compound; system; method; remark; lower bound of log10 of the oxidized-TiN-to-SiOCH uptake-rate ratio at 150 °C; upper limit of the base-10 logarithm of the uptake rate on oxidised TiN relative to SiOCH at 150 °C
TiN(111), with a full layer of O in the places of the next N, and H on one O in three versus methylated amorphous SiO2 (a model of SiOCH), with 2.8 Si-CH3 and 1.4 OH per nm²; "initial uptake of bis(ethylcyclopentadienyl)ruthenium after the inhibitor bis(dimethylamino)dimethylsilane (100 Pa; a layer with a one-molecule gap in each cell wherever it stays, which leaves SiOCH with none), at 10 Pa precursor"; transition-state theory on rev-vdW-DF2//r2SCAN+rVV10 (no better than guessing on published processes); "this method missed its lab check on sticking probabilities; first steps on ideal surfaces, not a film's selectivity; one patch of a glass that a learned potential made; the limits are for a further step that takes 1 s or no time; the slab may have a lower form; this approach missed its lab check on selectivity; uptake on SiOCH may be too high; uptake on oxidised TiN is rough"; 1.0; 4